formula	system	method	remark	result
the aqueous cleavage of the Si-O bond of Si(OSiH3)2(O⁻)-OSiH3 (a cluster model of SiO2 in an alkali) by F⁻	3 further explicit waters, etchant at 1 mol/L, associative path	ωB97M-V/C-PCM//B3LYP-D4	this method missed its lab check; a structure keeps a stray imaginary mode; continuum solvation is poor at so high a charge	largest free energy barrier at 25 °C measured from the reactants or any preceding minimum 67.2 kJ/mol; log10 of the Eyring rate constant per bond (s⁻¹) at 25 °C and 1 M etchant 1.0
B out-diffusion at the Ni-terminated δ-Ni₂Si(100) surface	axes b < a < c, 1.9 B atoms/nm², from its most stable site 2.15 to 4.3 Å deep to that up to 2.15 Å deep	BEEF-vdW on rescaled rev-vdW-DF2 geometries	not checked against measurements; a host atom moved far off its site; metastable, as a structure with a displaced host atom lies lower; a whole plane shifted sideways, so it may depend on the slab's size	overall energy barrier without zero-point correction 0.44 eV
tetragonal rutile stannic oxide	zinc at the tin position (Zn_{Sn}), charge +2, spin 2, about C2v symmetry, nucleus: Sn with 6 O at 2.01 to 2.16 Å, 2.16 Å from the atom with the most spin, mean of 2 alike	DD-PBE0 on HSE06 geometries	a lower, rearranged state exists	net unpaired spin inside the atomic Voronoi polyhedron -0.006 electrons
the gas-phase ligand exchange Sn(C2H5)(CH3)3 + Zn(C2H5)2 → Sn(C2H5)2(CH3)2 + Zn(C2H5)(CH3)	-	transition-state theory with Eckart tunneling on ωB97M-V//ωB97X-D3(BJ)	not checked against measurements	log₁₀[k∞(100 °C)/(cm³ molec⁻¹ s⁻¹)] -35.2; log₁₀[k∞(200 °C)/(cm³ molec⁻¹ s⁻¹)] -31.2; log₁₀[k∞(300 °C)/(cm³ molec⁻¹ s⁻¹)] -28.6; log₁₀[k∞(400 °C)/(cm³ molec⁻¹ s⁻¹)] -26.7